Simulation summary

crystal & symmetry & case & theory & remark & result \\
\hline
paraelectric lithium metaniobate & - & under biaxial strain of -3% in the (0001) plane & PET-OMAD-S (machine-learned potential) & - & strain-induced change in total energy 16.72 meV per atom; average in-plane stress (tensile positive) -8.820 GPa \\
carborundum & P3m1, No. 156 & +2.25% shear deformation between [0001] and [1-100] & MACE-MPA-0 (machine-learned potential) & - & strain-induced change in total energy 2.271 meV per atom; stress in shear 3.065 GPa \\
BiFeO2S & P4mm & +3% uniaxial strain along [110] & PET-OMat-S (machine-learned potential) & - & strain-induced change in total energy 7.730 meV per atom; uniaxial stress σ (positive in tension) 4.942 GPa \\
MoTiHf₂Si₄ & Pm, No. 6 & (001) in-plane biaxial strain of +2%, no out-of-plane cell relaxation & r2SCAN & doubtful & strain-induced change in total energy 14.95 meV per atom \\